First-principles data

Calculations on Ge4SnSiN8 in P1 with PBEsol+D3 (remark: doubtful: it includes the strain energy of another functional's geometry) yield an alloy formation enthalpy from the Cc parent compounds Ge2SiN4 and Ge2SnN4 of 5.586 meV per atom.